DFT results

1. RbSbBrF3 (P-1), p-type transport: HSE06 + SOC (remark: The holes are so heavy that they may hop rather than move in bands, which the calculation assumes) thermopower S with 1e+18 carriers/cm³ at 300 K 736 μV K⁻¹, thermopower S with 1e+19 carriers/cm³ at 300 K 537 μV K⁻¹, thermopower S with 1e+20 carriers/cm³ at 300 K 338 μV K⁻¹, thermopower S with 1e+21 carriers/cm³ at 300 K 135 μV K⁻¹
2. Er2NiAs2 (P6_3/mmc), CB electrons: r²SCAN + SOC (remark: The undoped crystal's own electrons and holes change the coefficient by 10 μV/K or more up to 10²¹ per cm³ at 300 K, up to 10²¹ at 600 K and up to 10²¹ at 900 K, and the second set's often at heavier doping and lower temperature too. Those values hang on the overlap, and on giving electrons and holes the same relaxation time. r2SCAN can close a real gap. In the DFT code and without spin-orbit coupling, HSE06 gives these bands no gap) thermopower S with 1e+18 carriers/cm³ at 300 K -10 μV K⁻¹, thermopower S with 1e+19 carriers/cm³ at 300 K -10 μV K⁻¹, thermopower S with 1e+20 carriers/cm³ at 300 K -11 μV K⁻¹, thermopower S with 1e+21 carriers/cm³ at 300 K -18 μV K⁻¹